Simulation summary

## a-ZrO$_2$–La$_2$O$_3$–Al$_2$O$_3$–HfO$_2$ (55.7 mol% ZrO$_2$, 13.9 mol% La$_2$O$_3$, 12.7 mol% Al$_2$O$_3$, 17.7 mol% HfO$_2$)
r2SCAN+rVV10 results
remark: a learned potential made the glass
gravimetric density: 5.870 g/cm³
Young's modulus (Y): 123 GPa
cation coordination number (mean): 6.21
average bond length d$_{avg}$: 2.172 angstrom
formation energy E$_f$: -3.64 eV/atom

## Ni$_{72}$Ta$_{23}$Co$_5$ amorphous alloy
r2SCAN meta-GGA results
remark: a learned potential made the glass
gravimetric density: 11.82 g/cm³
mean coordination number ⟨r⟩: 12.1
average bond length d$_{avg}$: 2.572 angstrom
formation energy E$_f$: -0.119 eV/atom